a-Ge10Sb8Te82; r2SCAN+rVV10 (remark: a learned potential made the glass; this method failed its lab check; its conductivities tend to be low); Allen-Feldman thermal conductivity at 300 K 0.137 W/(m K); thermal diffusivity at 300 K 0.121 mm²/s
amorphous Hf68La32 oxynitride with 49% N; r2SCAN with HSE06's shift (remark: a learned potential made the glass); calculated Tauc gap 3.241 eV; refractive index at 633 nm 2.382
amorphous 65.3Al2O3-34.7BaO (mol%); r2SCAN+rVV10 (remark: a learned potential made the glass); electronic dielectric constant 2.81; static dielectric constant 9.57
amorphous 61SiO2-39SrO (mol%); r2SCAN+rVV10 (remark: a learned potential made the glass; this method failed its lab check; its conductivities tend to be low); Allen-Feldman thermal conductivity at 300 K 0.607 W/(m K); thermal diffusivity at 300 K 0.318 mm²/s
a-Ge37Te48Se15; r2SCAN with HSE06's shift (remark: a learned potential made the glass; this method failed a lab check: Tauc gap, between like materials); calculated Tauc gap 0.517 eV
a-Sb41Te31Se28; r2SCAN (remark: a learned potential made the glass); static dielectric constant 43.773
amorphous 40.9Ta2O5-54TiO2-5.1Nb2O5 (mol%); r2SCAN+rVV10 (remark: a learned potential made the glass); harmonic heat capacity (100 K) 0.152 J/(g K); harmonic heat capacity (150 K) 0.229 J/(g K); harmonic heat capacity (200 K) 0.291 J/(g K); harmonic heat capacity (250 K) 0.337 J/(g K); harmonic heat capacity (300 K) 0.372 J/(g K); harmonic heat capacity (400 K) 0.419 J/(g K)
amorphous 37.9Nb2O5-62.1SiO2 (mol%); r2SCAN with HSE06's shift (remark: a learned potential made the glass); calculated Tauc gap 4.461 eV; refractive index at 633 nm 1.819